Calculated properties

formula & space group & functional & ΔH$_{f}$ [eV atom⁻¹] \\
\hline
hexagonal Ga$_{2}$Ni$_{4}$GdLa & #187 & PET-OMat-S (machine-learned potential) & -0.5 \\
Ba3GeO & Pm-3m & MACE-MPA-0 (machine-learned potential) & -1.3 \\